Computed values

With r2SCAN+rVV10, we obtain for LaPdSb in P63/mmc a total magnetic moment per atom of 0.0 μB/atom.

With r2SCAN meta-GGA, we obtain for the silver antimonide AgSb2 in C2/c, monoclinic a total magnetic moment per atom of 0.0 μB/atom.

With r2SCAN meta-GGA, we obtain for LaThPd6 in P4/mmm a total magnetic moment per atom of 0.0 μB/atom.

With HSE06 hybrid DFT, we obtain for Na2SO3 in P-3 a total magnetic moment per atom of 0.0 μB/atom.

With HSE06 hybrid DFT, we obtain for yavapaiite-type BaMo(PO4)2 a total magnetic moment per atom of 0.0 μB/atom.

Calculations on the Tm-Au compound TmAu4 in I4/m, tetragonal with r2SCAN meta-GGA (remark: 4f moments left out) yield a total magnetic moment per atom of 0.0 μB/atom.

Calculations on the thallium mercury chloride TlHgCl3 in Pnma, orthorhombic with HSE06+D3 yield a total magnetic moment per atom of 0.0 μB/atom.

With r2SCAN meta-GGA, we obtain for Y3Ag in Pnma a total magnetic moment per atom of 0.0 μB/atom.

With GGA-PBEsol, we obtain for In7ZrV8O32 in C2/m a total magnetic moment per atom of 0.0 μB/atom.

Calculations on Li2Sr2Nb3O10 in I4/mmm with r2SCAN+rVV10 yield a total magnetic moment per atom of 0.0 μB/atom.

Calculations on the Sr-Ni compound Sr4Ni in Cmce, orthorhombic with r2SCAN+rVV10 yield a total magnetic moment per atom of 0.0 μB/atom.

Calculations on the Ta-V compound TaV in P63/mmc, hexagonal with r2SCAN meta-GGA yield a total magnetic moment per atom of 0.0 μB/atom.

With r2SCAN meta-GGA, we obtain for the Ca-Al compound CaAl3 in P63/mmc, hexagonal a total magnetic moment per atom of 0.0 μB/atom.

With r2SCAN meta-GGA, we obtain for AgAlCr4Te8 in F-43m (remark: the magnetic order is undecided) a total magnetic moment per atom of 0.9 μB/atom.

Calculations on CaNiIn4 in Cmcm with r2SCAN meta-GGA yield a total magnetic moment per atom of 0.0 μB/atom.

With r2SCAN meta-GGA, we obtain for Ca4Zr3NbV8O32 in I-42m, tetragonal a total magnetic moment per atom of 0.0 μB/atom.

Calculations on the titanium niobium aluminum carbide Ti3NbAl2C2 in P3m1, trigonal with GGA-PBEsol yield a total magnetic moment per atom of 0.0 μB/atom.

Calculations on Sn2SeS in Pmc21, orthorhombic with r2SCAN+rVV10 yield a total magnetic moment per atom of 0.0 μB/atom.

Calculations on KCu15Al16Se24S8 in P1 with B3LYP yield a total magnetic moment per atom of 0.0 μB/atom.

With r2SCAN meta-GGA, we obtain for the silver bismuth oxide Ag2BiO3 in Pnn2, orthorhombic a total magnetic moment per atom of 0.0 μB/atom.

With r2SCAN meta-GGA, we obtain for the zirconium nickel silicide Zr3Ni4Si4 in Immm, orthorhombic a total magnetic moment per atom of 0.0 μB/atom.

Calculations on MnP-type RhSb with r2SCAN+rVV10 yield a total magnetic moment per atom of 0.0 μB/atom.

Calculations on Pt17MoO36 in P-3m1 with optB86b-vdW (remark: the magnetic order is undecided) yield a total magnetic moment per atom of 0.0 μB/atom.

Calculations on the chromium titanium nitride CrTiN2 in R-3m, rhombohedral with r2SCAN+rVV10 yield a total magnetic moment per atom of 0.5 μB/atom.